Relaxed structures from a DFT study of the reaction Sb (adatom) + Si (top layer) → Sb (top layer) + Si (adatom) (an adatom's exchange into the top layer) on clean Si(001)-2×1, strained by +1.5% in its plane

They can include metastable forms and reference structures, such as a clean host or a free molecule. Learned potentials proposed many of the starting structures, and made any amorphous part.

A slab (H32SbSi112, net moment 1 μB), relaxed in r2SCAN+rVV10 with the first 64 atoms held:
145
Lattice="15.6054 0 0 0 15.6054 0 0 0 25" pbc="T T F"
H 1.951 0.807 6
H 5.852 0.807 6
H 9.753 0.807 6
H 13.655 0.807 6
H 1.951 3.094 6
H 5.852 3.094 6
H 9.753 3.094 6
H 13.655 3.094 6
H 1.951 4.708 6
H 5.852 4.708 6
H 9.753 4.708 6
H 13.655 4.708 6
H 1.951 6.996 6
H 5.852 6.996 6
H 9.753 6.996 6
H 13.655 6.996 6
H 1.951 8.61 6
H 5.852 8.61 6
H 9.753 8.61 6
H 13.655 8.61 6
H 1.951 10.897 6
H 5.852 10.897 6
H 9.753 10.897 6
H 13.655 10.897 6
H 1.951 12.511 6
H 5.852 12.511 6
H 9.753 12.511 6
H 13.655 12.511 6
H 1.951 14.798 6
H 5.852 14.798 6
H 9.753 14.798 6
H 13.655 14.798 6
Si 1.951 1.951 6.955
Si 5.852 1.951 6.955
Si 9.753 1.951 6.955
Si 13.655 1.951 6.955
Si 1.951 5.852 6.955
Si 5.852 5.852 6.955
Si 9.753 5.852 6.955
Si 13.655 5.852 6.955
Si 1.951 9.753 6.955
Si 5.852 9.753 6.955
Si 9.753 9.753 6.955
Si 13.655 9.753 6.955
Si 1.951 13.655 6.955
Si 5.852 13.655 6.955
Si 9.753 13.655 6.955
Si 13.655 13.655 6.955
Si 0 1.951 8.3
Si 3.901 1.951 8.3
Si 7.803 1.951 8.3
Si 11.704 1.951 8.3
Si 0 5.852 8.3
Si 3.901 5.852 8.3
Si 7.803 5.852 8.3
Si 11.704 5.852 8.3
Si 0 9.753 8.3
Si 3.901 9.753 8.3
Si 7.803 9.753 8.3
Si 11.704 9.753 8.3
Si 0 13.655 8.3
Si 3.901 13.655 8.3
Si 7.803 13.655 8.3
Si 11.704 13.655 8.3
Si 3.922 0.004 9.643
Si 3.952 3.901 9.632
Si 3.917 7.798 9.637
Si 7.756 7.8 9.639
Si 11.72 7.801 9.637
Si 15.572 7.791 9.62
Si 3.933 11.707 9.635
Si 7.772 11.705 9.637
Si 11.747 11.704 9.64
Si 15.597 11.714 9.625
Si 15.544 15.604 9.649
Si 7.799 3.909 9.658
Si 11.751 3.906 9.651
Si 15.576 3.904 9.655
Si 7.779 15.599 9.661
Si 11.721 15.603 9.651
Si 1.927 0.006 10.887
Si 1.978 3.899 10.882
Si 9.787 3.926 10.933
Si 1.931 7.793 10.888
Si 9.732 7.805 10.896
Si 1.961 11.706 10.897
Si 9.756 11.706 10.888
Si 9.759 15.573 10.945
Si 13.658 7.767 11.029
Si 13.69 11.731 11.041
Si 5.84 0.01 11.077
Si 5.866 3.902 11.07
Si 13.661 3.912 11.108
Si 5.828 7.79 11.066
Si 5.848 11.71 11.06
Si 13.621 15.603 11.102
Si 9.789 1.949 12.215
Si 1.95 1.954 12.193
Si 1.948 5.844 12.192
Si 1.906 9.749 12.19
Si 9.684 9.76 12.173
Si 1.916 13.659 12.194
Si 9.799 5.893 12.251
Si 13.72 9.742 12.325
Si 9.774 13.605 12.256
Si 5.815 9.75 12.432
Si 5.834 1.964 12.476
Si 13.647 1.955 12.498
Si 5.821 5.843 12.47
Si 13.638 5.872 12.509
Si 13.645 13.642 12.501
Si 5.846 13.661 12.457
Si 11.662 9.746 13.448
Si 7.858 9.745 13.647
Si 0.111 1.862 13.713
Si 7.907 1.943 13.685
Si 11.591 2.031 13.742
Si 3.782 2.077 13.731
Si 3.774 5.73 13.728
Si 0.107 5.945 13.709
Si 7.881 5.891 13.692
Si 0.08 9.65 13.689
Si 3.774 9.768 13.668
Si 3.786 13.642 13.677
Si 7.9 13.649 13.683
Si 0.106 13.763 13.709
Si 11.594 5.897 13.81
Si 11.6 13.523 13.793
Si 2.859 0.053 14.434
Si 0.996 3.905 14.436
Si 2.846 7.755 14.425
Si 8.861 3.927 14.464
Si 0.731 11.699 14.627
Si 10.906 15.588 14.71
Si 8.556 7.835 14.792
Si 3.031 11.703 14.77
Si 8.611 15.601 14.762
Si 10.931 7.949 14.907
Si 10.94 11.507 14.953
Si 0.642 0.013 15.124
Si 11.07 3.938 15.085
Si 0.626 7.802 15.104
Si 3.224 3.904 15.162
Sb 8.315 11.673 15.332
Si 12.227 9.717 15.805
